First-principles data

We ran HSEsol on AsGe4P3 (I4mm) (at 9 GPa) and found that its calculated band gap is 0.0 eV.
When Ga3BP4 (P-4m2) is calculated with rSCAN, the calculated band gap is 0.9 eV.
When Ag4NiRh (Pmmm) is calculated with HSE06 hybrid DFT, the calculated band gap is 0.0 eV.
We ran HISS on GaPt2SrTi (I-4m2) (-1% biaxial strain in the (001) plane) and found that its calculated band gap is 0.0 eV.
We ran r2SCAN meta-GGA on HIRb2Se (P21/m) and found that its calculated band gap is 3.5 eV.
When AgNi6Sb (P-6m2) is calculated with HSE06 hybrid DFT, the calculated band gap is 0.0 eV.
When BiF6Tl (R-3m) is calculated with GW (G₀W₀@PBEsol), the calculated band gap is 5.0 eV.
We ran HSE03+SOC on La3SrZn2 (P4/mmm) and found that its calculated band gap is 0.0 eV.
When CdI2-type SiS2 (P-3m1) (+1.5% uniaxial strain along [11-20]) is calculated with rev-vdW-DF2, the calculated band gap is 1.2 eV.
When HfRu2Ti (Fm-3m) (+2.4% biaxial strain in the (001) plane) is calculated with mBEEF, the calculated band gap is 0.0 eV.
We ran r2SCAN+D3(BJ) on Al4Cl4S3Se (P3m1) and found that its calculated band gap is 4.2 eV.
We ran WC on AgBr3Pb (Pm) and found that its calculated band gap is 2.1 eV.